Calculated properties

Formula & Symmetry & Theory & Electronic contribution to the dielectric constant from r2SCAN \\
\hline
tetragonal thallium pertechnetate & I4$_1$/amd, #141 & DFT-r2SCAN & 3.32 \\
tetragonal Cs1 Mg1 P1 & P4/nmm, #129 & DFT-r2SCAN & 5.90 \\
cubic Nb1 S4 Tl3 & I-43m, #217 & DFT-r2SCAN & 6.72 \\
RbLi2F3 & Cmc21 & DFT-r2SCAN & 2.01 \\
rhombohedral Cl6 Cs1 V1 & R-3m, #166 & DFT-r2SCAN & 4.68 \\
Ca(BH4)2 & C2 & DFT-r2SCAN & 2.75 \\
double perovskite Cs$_2$CuSbBr$_6$ & - & DFT-r2SCAN & 6.48 \\
MgAl2H8 & P2 & DFT-r2SCAN & 3.96 \\
rhombohedral O2 Rb1 Y1 & R-3m, #166 & DFT-r2SCAN & 3.45 \\
hexagonal F6 Sr1 Th1 & P-6, #174 & DFT-r2SCAN & 2.25 \\
orthorhombic strontium chlorate & Fdd2, #43 & DFT-r2SCAN & 2.56 \\
NaLiHgS2 & P3m1 & DFT-r2SCAN & 5.59 \\
trigonal lutetium tellurate & P321, #150 & DFT-r2SCAN & 3.70 \\
tetragonal Cu1 Lu1 O1 Te1 & P4/nmm, #129 & DFT-r2SCAN & 8.28 \\
monoclinic F6 Li1 Sc1 Sr1 & C2, #5 & DFT-r2SCAN & 2.16 \\
tetragonal Ba1 O4 Rb2 & I-42d, #122 & DFT-r2SCAN & 2.66 \\
K2MgC4 & I-42d & DFT-r2SCAN & 2.67 \\
monoclinic Cs3 H1 O8 S2 & C2/m, #12 & DFT-r2SCAN & 2.40 \\
cubic dicalcium silicide & - & DFT-r2SCAN & 9.70 \\
rhombohedral As4 Cl1 Cs1 O6 & R-3m, #166 & DFT-r2SCAN & 3.13 \\
orthorhombic Be1 O3 Si1 & Ibam, #72 & DFT-r2SCAN & 2.53 \\
tetragonal As1 Be1 Li1 & P4/nmm, #129 & DFT-r2SCAN & 8.10 \\
In2W3O12 & P2/c & DFT-r2SCAN & 4.47 \\
orthorhombic Cs2 Pb1 Zn1 & Cmcm, #63 & DFT-r2SCAN & 9.53 \\